DFT results

1. Pb4SSe2Te (#160): LDA energy of formation -0.49 eV/atom
2. CaNi2Si (#194): AM05 energy of formation -0.53 eV/atom
3. MgHg3STe3 (#38): r2SCAN energy of formation -0.39 eV/atom
4. CuGa2AsTe2 (I-4m2): PET-MAD-S 1.6 (machine-learned potential) energy of formation -0.38 eV/atom
5. ScTiRh4Ge4 (#65): PET-OMAD-S (machine-learned potential) energy of formation -0.65 eV/atom
6. ZrPt2S2Se4 (#8): HSE06+D3(BJ) (remark: doubtful: it includes the strain energy of another functional's geometry) energy of formation -0.83 eV/atom
7. rock-salt beryllium telluride: r2SCAN energy of formation 0.12 eV/atom
8. Ni6SnSb (#187): PET-OMat-S (machine-learned potential) energy of formation -0.16 eV/atom
9. TaTiMo2P4 (#25): LDA energy of formation -0.96 eV/atom
10. Ca2Mg4Te3S3 (#12): r2SCAN energy of formation -1.52 eV/atom
11. Ca3Hg2P4 (#12): HSE06 energy of formation -0.75 eV/atom
12. Sc3Rh2Pt (#123): SCAN (remark: doubtful: it includes the strain energy of another functional's geometry) energy of formation -1.29 eV/atom
13. Zn2CdTe3 (#36): PBEsol energy of formation -0.39 eV/atom
14. BaRuFeS6 (#187): rMS-RPBEl energy of formation -0.46 eV/atom
15. BaCu2Te2 (#139): PBEsol energy of formation -0.69 eV/atom
16. InCu (#51): PBEsol energy of formation 0.10 eV/atom